orthorhombic MgZn2O3 (Cmc2_1), Cmc21 ordering, 44% unlike pairs; MACE-MPA-0 (machine-learned potential); energy relative to the Cmc21 order with 33% unlike pairs: -2.154 meV/atom